* Ag (111) on BaO-terminated BaSnO₃ (001): r²SCAN+rVV10 with HSE06 band edges electron barrier 0.56 eV